Relaxed structures from a DFT study of these cases:
- the reaction In(PEt3)* + PEt3(g) → In(PEt3)2* at a top In atom (originally bonded to 6 F) on InF3(01-12)
- the reaction In(PEt3)2* + 3 F* → In vacancy + InF3(PEt3)2(g) at a top In atom (originally bonded to 6 F) on InF3(01-12)
- the reaction In* + 3 F* → In vacancy + InF3(g) at a top In atom (originally bonded to 6 F) on InF3(01-12)
- the reaction In* + 3 F* + 2 PEt3(g) → In vacancy + InF3(PEt3)2(g) at a top In atom (originally bonded to 6 F) on InF3(01-12)
- the vacancy left by removing a top In atom (originally bonded to 6 F) and 3 F on InF3(01-12)
- the etch reaction InF3(s) + 2 PEt3(g) → InF3(PEt3)2(g) of bulk InF3 (R-3c)
- a top In atom (originally bonded to 6 F) carrying 1 PEt3 on InF3(01-12)
- a top In atom (originally bonded to 6 F) carrying 2 PEt3 on InF3(01-12)

They can include metastable forms and reference structures, such as a clean host or a free molecule. Learned potentials proposed many of the starting structures, and made any amorphous part.

A slab (C12F72H30In24P2), relaxed in r2SCAN+rVV10 with the first 24 atoms held:
140
Lattice="11.4597 0 0 5.7299 10.2496 0 0 0 30" pbc="T T F"
F 4.925 1.24 6.003
F 10.655 1.24 6.003
F 7.801 6.435 6
F 13.531 6.436 6
F 10.554 8.828 6.565
F 16.284 8.828 6.565
F 7.689 9.105 6.56
F 13.419 9.105 6.56
F 5.389 3.709 6.727
F 11.118 3.709 6.727
F 2.524 3.971 6.723
F 8.254 3.971 6.723
In 0.406 0.037 7.272
In 6.136 0.037 7.272
F 1.966 1.437 7.312
F 7.696 1.437 7.312
In 3.796 2.465 7.317
In 9.526 2.465 7.317
In 6.662 5.218 7.319
In 12.392 5.218 7.319
F 4.825 6.239 7.313
F 10.555 6.239 7.314
In 9 7.645 7.278
In 14.73 7.645 7.277
F 4.716 0.99 8.477
F 10.443 0.999 8.481
F 7.597 6.67 8.483
F 13.31 6.695 8.476
F 9.515 3.465 9.127
F 6.635 4.254 9.146
F 15.338 8.399 9.107
F 6.784 9.607 9.142
F 12.471 9.593 9.148
F 3.684 3.327 9.214
F 12.325 4.312 9.194
F 9.618 8.315 9.165
F 5.83 6.767 10.412
F 8.671 0.951 10.498
F 11.733 1.786 10.594
F 11.617 6.795 10.59
F 3.022 0.884 10.676
F 5.941 1.77 10.716
F 8.872 5.94 10.673
F 14.537 5.901 10.653
In 9.861 2.594 10.968
In 6.986 5.132 11
In 1.214 0.017 11.144
In 6.947 0.019 11.14
In 4.089 2.588 11.135
In 12.686 5.101 11.089
In 15.547 7.661 11.052
In 9.838 7.679 11.184
F 5.179 4.287 11.528
F 16.56 9.41 11.493
F 8.092 3.485 11.552
F 8.031 8.579 11.65
F 13.749 8.552 11.554
F 10.855 9.413 11.605
F 2.267 3.404 11.732
F 10.912 4.225 11.695
F 9.97 1.743 12.825
F 7.114 6.14 12.8
F 4.34 7.016 12.999
F 1.164 0.731 13.11
F 4.365 1.897 13.103
F 12.923 5.68 13.071
F 10.331 7.012 13.118
F 7.004 0.527 13.171
F 3.835 4.483 13.741
F 6.738 3.703 13.774
F 16.611 9.333 14.323
F 13.787 8.487 14.425
In 11.037 1.144 14.45
F 12.024 3.02 14.57
In 4.988 3.052 14.714
In 13.438 4.542 14.73
In 7.286 5.51 14.753
F 8.308 7.37 14.896
In 15.572 7.649 14.961
F 8.986 1.058 15.121
F 9.218 4.973 15.096
In 10.32 6.949 15.224
F 11.28 8.84 15.232
In 12.911 10.191 15.177
F 5.886 6.818 15.512
F 11.9 5.635 15.561
F 5.815 1.436 15.665
F 3.144 3.087 15.749
F 14.542 6.019 15.735
H 8.874 10.093 15.923
F 5.982 4.36 16.034
H 6.963 8.768 16.412
F 11.292 0.961 16.451
H 7.82 2.81 16.826
H 10.414 3.736 16.752
F 15.544 8.554 16.812
H 2.197 0.917 16.947
C 8.471 10.224 16.931
F 13.528 10.169 17.138
F 9.984 6.951 17.18
C 7.592 9.022 17.267
H 8.225 8.149 17.455
H 3.597 0.047 17.603
H 12.589 4.496 17.695
H 12.46 2.73 17.79
C 10.567 3.803 17.834
C 7.812 3.094 17.881
H 7.798 4.188 17.916
In 9.857 0.062 18.038
H 5.676 6.967 17.985
H 5.694 2.791 18.05
H 10.192 4.792 18.12
C 12.049 3.669 18.162
P 9.429 2.567 18.541
H 6.645 1.42 18.632
C 6.597 2.508 18.591
P 6.415 9.122 18.655
C 6.041 7.351 18.941
H 7.004 6.866 19.135
H 12.244 3.739 19.232
H 3.005 0.857 19.521
H 6.506 2.893 19.608
F 14.77 9.792 19.806
H 1.409 1.504 19.867
H 15.56 7.601 19.893
H 4.829 5.998 20.098
C 5.038 7.068 20.054
C 2.149 0.771 20.186
C 7.302 9.608 20.181
C 9.283 2.801 20.348
H 8.088 8.863 20.348
H 9.088 3.864 20.528
H 8.382 2.247 20.619
H 10.617 1.23 20.989
H 11.366 2.842 21.006
H 5.424 7.37 21.03
H 6.573 9.491 20.989
H 2.474 1.043 21.191
C 10.446 2.289 21.188
H 10.207 2.387 22.248

A slab (C12F72H30In24P2), relaxed in r2SCAN+rVV10 with the first 24 atoms held:
140
Lattice="11.4597 0 0 5.7299 10.2496 0 0 0 30" pbc="T T F"
F 4.925 1.24 6.003
F 10.655 1.24 6.003
F 7.801 6.435 6
F 13.531 6.436 6
F 10.554 8.828 6.565
F 16.284 8.828 6.565
F 7.689 9.105 6.56
F 13.419 9.105 6.56
F 5.389 3.709 6.727
F 11.118 3.709 6.727
F 2.524 3.971 6.723
F 8.254 3.971 6.723
In 0.406 0.037 7.272
In 6.136 0.037 7.272
F 1.966 1.437 7.312
F 7.696 1.437 7.312
In 3.796 2.465 7.317
In 9.526 2.465 7.317
In 6.662 5.218 7.319
In 12.392 5.218 7.319
F 4.825 6.239 7.313
F 10.555 6.239 7.314
In 9 7.645 7.278
In 14.73 7.645 7.277
F 4.716 0.985 8.476
F 10.441 0.995 8.48
F 7.572 6.696 8.471
F 13.313 6.695 8.477
F 9.517 3.452 9.133
F 15.349 8.397 9.107
F 6.778 9.611 9.148
F 12.473 9.572 9.134
F 3.678 3.318 9.218
F 6.638 4.27 9.154
F 12.33 4.322 9.201
F 9.618 8.322 9.161
F 5.851 6.786 10.448
F 8.674 0.946 10.503
F 11.733 1.788 10.599
F 8.861 5.932 10.625
F 11.615 6.796 10.599
F 3.021 0.883 10.692
F 5.931 1.768 10.706
F 14.531 5.914 10.672
In 9.861 2.588 10.98
In 6.983 5.13 11.022
In 1.209 0.016 11.15
In 6.935 0.011 11.109
In 4.086 2.591 11.145
In 12.683 5.105 11.104
In 15.551 7.67 11.055
In 9.821 7.665 11.17
F 5.158 4.305 11.513
F 13.744 8.552 11.541
F 16.549 9.424 11.525
F 8.093 3.479 11.556
F 10.859 9.385 11.611
F 10.907 4.229 11.695
F 8.024 8.576 11.653
F 2.274 3.417 11.75
F 7.211 6.111 12.83
F 9.983 1.768 12.856
F 4.418 7.033 12.996
F 7.008 0.572 13.116
F 1.151 0.72 13.115
F 4.347 1.904 13.117
F 12.92 5.679 13.094
F 10.24 6.93 13.094
F 6.68 3.691 13.71
F 3.877 4.489 13.803
F 13.891 8.489 14.345
In 11.043 1.147 14.481
F 12.114 2.98 14.539
F 5.3 9.318 14.462
In 5.002 3.014 14.751
In 13.459 4.546 14.755
In 7.344 5.401 14.767
F 8.293 7.267 15.043
In 15.639 7.631 14.966
F 11.291 8.793 14.953
F 8.974 0.958 15.097
F 9.298 4.918 15.081
In 12.889 10.132 15.076
In 10.354 6.909 15.188
F 5.828 6.57 15.523
F 5.772 1.337 15.645
F 11.884 5.555 15.608
F 14.503 6.069 15.736
H 8.803 9.708 15.694
F 3.183 3.109 15.814
F 6.22 4.111 16.096
H 1.989 0.744 16.235
F 11.133 1.172 16.511
H 6.855 8.572 16.585
C 8.328 10.153 16.57
F 15.642 8.51 16.824
H 9.407 3.611 17.015
F 13.446 9.975 17.047
F 10.217 7.268 17.128
H 3.394 0.299 17.204
C 7.51 9.086 17.29
H 8.191 8.328 17.695
H 6.657 2.193 17.75
H 7.416 4.859 17.865
H 8.865 5.9 17.877
In 9.718 0.022 17.988
H 2.123 2.129 18.083
C 9.301 3.807 18.085
H 5.983 6.736 18.24
C 8.396 5.016 18.316
H 10.315 3.997 18.452
P 6.45 9.646 18.672
C 6.929 2.226 18.808
P 8.752 2.247 18.856
H 12.054 2.393 18.895
C 1.623 2.062 19.047
H 4.55 7.278 19.12
H 6.658 0.101 19.206
H 6.577 3.188 19.191
C 5.605 7.028 19.221
H 5.215 1.097 19.439
H 8.238 5.221 19.375
C 1.667 0.646 19.621
C 6.299 1.063 19.569
H 2.698 0.287 19.704
H 2.108 2.763 19.729
F 14.799 9.423 19.709
C 6.378 8.211 19.802
H 5.692 6.165 19.885
H 7.412 7.937 20.04
H 1.245 0.629 20.631
H 6.509 1.119 20.638
C 9.229 2.256 20.621
H 10.324 2.272 20.639
H 5.895 8.558 20.719
H 8.938 1.266 20.986
H 9.069 4.347 21.209
H 7.573 3.431 21.412
C 8.66 3.376 21.487
H 8.908 3.2 22.535

A slab (C12F72H30In24P2), relaxed in r2SCAN+rVV10 with the first 24 atoms held:
140
Lattice="11.4597 0 0 5.7299 10.2496 0 0 0 30" pbc="T T F"
F 4.925 1.24 6.003
F 10.655 1.24 6.003
F 7.801 6.435 6
F 13.531 6.436 6
F 10.554 8.828 6.565
F 16.284 8.828 6.565
F 7.689 9.105 6.56
F 13.419 9.105 6.56
F 5.389 3.709 6.727
F 11.118 3.709 6.727
F 2.524 3.971 6.723
F 8.254 3.971 6.723
In 0.406 0.037 7.272
In 6.136 0.037 7.272
F 1.966 1.437 7.312
F 7.696 1.437 7.312
In 3.796 2.465 7.317
In 9.526 2.465 7.317
In 6.662 5.218 7.319
In 12.392 5.218 7.319
F 4.825 6.239 7.313
F 10.555 6.239 7.314
In 9 7.645 7.278
In 14.73 7.645 7.277
F 4.717 0.986 8.477
F 10.44 0.996 8.481
F 7.582 6.684 8.476
F 13.31 6.698 8.475
F 9.519 3.459 9.129
F 6.637 4.251 9.143
F 15.346 8.399 9.107
F 12.477 9.579 9.136
F 3.679 3.312 9.222
F 12.332 4.323 9.201
F 9.617 8.321 9.161
F 6.781 9.617 9.15
F 5.844 6.781 10.427
F 8.677 0.948 10.512
F 11.739 1.792 10.594
F 8.87 5.933 10.63
F 11.619 6.797 10.598
F 3.024 0.885 10.702
F 5.937 1.771 10.718
F 14.534 5.913 10.663
In 9.867 2.594 10.974
In 6.985 5.129 10.995
In 6.939 0.012 11.116
In 12.689 5.106 11.104
In 15.553 7.669 11.054
In 1.211 0.021 11.156
In 4.09 2.592 11.155
In 9.826 7.669 11.172
F 8.098 3.485 11.546
F 5.161 4.309 11.508
F 13.747 8.551 11.543
F 16.553 9.423 11.518
F 10.853 9.397 11.597
F 10.912 4.233 11.696
F 8.026 8.578 11.655
F 2.278 3.417 11.756
F 9.995 1.783 12.85
F 7.193 6.103 12.8
F 4.402 7.037 12.996
F 6.985 0.531 13.137
F 1.142 0.733 13.122
F 4.349 1.912 13.132
F 12.941 5.666 13.095
F 10.294 6.976 13.099
F 6.687 3.667 13.7
F 3.897 4.492 13.818
F 13.882 8.475 14.366
F 5.261 9.335 14.436
In 11.031 1.161 14.488
F 12.113 2.986 14.595
In 7.357 5.387 14.731
In 5.02 3.016 14.768
In 13.477 4.548 14.765
F 9.312 4.899 15.027
F 8.29 7.265 14.951
In 15.642 7.63 14.973
F 8.954 1.013 15.076
F 11.305 8.766 15.124
In 12.907 10.127 15.108
In 10.333 6.891 15.2
F 5.835 6.554 15.473
H 8.658 9.73 15.478
F 11.917 5.602 15.594
F 5.773 1.324 15.655
F 3.201 3.114 15.829
F 14.526 6.062 15.757
F 6.269 4.115 16.096
H 1.99 0.763 16.248
C 8.312 10.116 16.438
F 11.12 1.132 16.525
H 6.806 8.568 16.477
F 15.711 8.508 16.834
H 3.465 0.165 17.007
H 9.012 3.682 17.048
F 13.536 9.967 17.055
F 10.003 7.017 17.151
C 7.521 9.026 17.159
H 8.209 8.233 17.474
H 6.765 2.153 17.56
H 11.357 3.372 17.783
H 10.92 5.089 17.838
In 9.814 0 18.045
H 6.267 6.552 18.04
C 9.255 3.77 18.111
H 2.515 1.872 18.215
C 10.73 4.113 18.281
H 8.618 4.563 18.52
C 6.917 2.193 18.639
P 6.569 9.522 18.635
H 4.741 7.031 18.785
P 8.726 2.205 18.874
H 5.142 1.026 18.964
H 6.549 3.173 18.965
C 5.791 6.818 18.985
H 6.63 0.089 19.128
C 2.09 1.774 19.213
H 12.58 2.267 19.202
C 6.171 1.056 19.331
H 11.014 4.169 19.333
C 1.955 0.32 19.648
H 5.839 5.947 19.642
H 8.658 10.063 19.648
C 6.475 8.004 19.657
F 14.892 9.365 19.739
H 2.734 2.318 19.907
H 7.506 7.757 19.933
H 6.13 1.197 20.412
H 5.936 8.283 20.566
H 1.573 0.265 20.672
C 8.956 2.323 20.687
H 10.539 0.879 20.918
H 11.124 2.557 20.862
H 8.697 3.345 20.985
H 8.198 1.656 21.105
C 10.324 1.907 21.217
H 10.328 1.941 22.307

A slab (C12F72H30In24P2), relaxed in r2SCAN+rVV10 with the first 24 atoms held:
140
Lattice="11.4597 0 0 5.7299 10.2496 0 0 0 30" pbc="T T F"
F 4.925 1.24 6.003
F 10.655 1.24 6.003
F 7.801 6.435 6
F 13.531 6.436 6
F 10.554 8.828 6.565
F 16.284 8.828 6.565
F 7.689 9.105 6.56
F 13.419 9.105 6.56
F 5.389 3.709 6.727
F 11.118 3.709 6.727
F 2.524 3.971 6.723
F 8.254 3.971 6.723
In 0.406 0.037 7.272
In 6.136 0.037 7.272
F 1.966 1.437 7.312
F 7.696 1.437 7.312
In 3.796 2.465 7.317
In 9.526 2.465 7.317
In 6.662 5.218 7.319
In 12.392 5.218 7.319
F 4.825 6.239 7.313
F 10.555 6.239 7.314
In 9 7.645 7.278
In 14.73 7.645 7.277
F 4.715 0.984 8.476
F 10.441 0.996 8.48
F 7.571 6.697 8.471
F 13.314 6.694 8.477
F 9.519 3.459 9.128
F 15.348 8.391 9.111
F 6.779 9.613 9.149
F 12.474 9.569 9.131
F 3.678 3.315 9.22
F 6.639 4.268 9.152
F 12.331 4.322 9.201
F 9.618 8.322 9.161
F 8.673 0.949 10.496
F 5.851 6.786 10.45
F 11.739 1.79 10.594
F 8.865 5.932 10.621
F 11.617 6.797 10.597
F 3.023 0.884 10.699
F 5.931 1.77 10.706
F 14.531 5.915 10.677
In 9.864 2.589 10.971
In 6.986 5.13 11.018
In 6.936 0.012 11.105
In 12.683 5.106 11.105
In 15.552 7.67 11.064
In 1.21 0.018 11.152
In 4.087 2.593 11.15
In 9.822 7.665 11.17
F 5.159 4.308 11.51
F 13.747 8.555 11.544
F 16.55 9.426 11.525
F 8.097 3.479 11.55
F 10.859 9.387 11.605
F 10.907 4.229 11.693
F 8.026 8.578 11.654
F 2.274 3.418 11.753
F 9.991 1.768 12.843
F 7.22 6.111 12.821
F 4.419 7.044 13.008
F 7.003 0.572 13.111
F 1.145 0.717 13.12
F 4.349 1.908 13.124
F 12.922 5.677 13.095
F 10.255 6.936 13.093
F 6.679 3.696 13.699
F 3.882 4.492 13.806
F 13.902 8.491 14.359
In 11.035 1.158 14.48
F 5.281 9.33 14.48
F 12.117 2.981 14.552
In 5.011 3.02 14.756
In 13.464 4.549 14.758
In 7.356 5.4 14.758
F 8.299 7.271 15.018
In 15.645 7.627 14.987
F 11.297 8.797 14.969
F 8.961 0.995 15.073
F 9.307 4.92 15.08
In 12.896 10.14 15.071
In 10.356 6.913 15.189
F 5.836 6.556 15.514
H 8.762 9.835 15.536
F 5.778 1.339 15.65
F 11.89 5.565 15.607
F 14.507 6.065 15.746
F 3.195 3.125 15.824
H 1.97 0.857 16.147
F 6.248 4.101 16.095
C 2.585 0.005 16.438
F 11.108 1.169 16.515
H 6.835 8.679 16.459
F 15.702 8.457 16.871
H 9.321 3.614 17.022
F 13.497 9.954 17.024
H 3.4 0.383 17.058
F 10.182 7.253 17.131
C 7.523 9.166 17.151
H 8.219 8.392 17.492
H 6.657 2.154 17.782
H 8.824 5.893 17.946
H 7.37 4.864 17.952
In 15.481 10.245 17.997
H 2.141 2.141 18.055
C 9.261 3.797 18.098
H 10.289 3.991 18.42
C 8.363 5.003 18.381
P 6.52 9.636 18.608
C 6.937 2.172 18.838
P 8.76 2.22 18.869
H 12.084 2.362 18.904
C 1.662 2.045 19.027
H 6.072 7.35 18.986
H 6.685 0.04 19.205
H 6.579 3.125 19.24
H 8.24 5.186 19.449
H 5.237 1.024 19.472
H 2.778 0.271 19.625
C 1.74 0.62 19.572
C 6.323 0.993 19.587
C 6.569 8.103 19.607
H 2.147 2.742 19.714
H 7.621 7.807 19.68
F 14.747 9.408 19.686
H 1.339 0.582 20.589
C 9.261 2.223 20.628
H 10.356 2.248 20.632
H 6.548 1.032 20.654
H 4.87 8.514 20.887
H 8.983 1.227 20.986
C 5.908 8.191 20.978
H 9.089 4.304 21.248
C 8.696 3.325 21.519
H 7.607 3.369 21.465
H 5.925 7.212 21.461
H 6.439 8.883 21.634
H 8.968 3.137 22.559
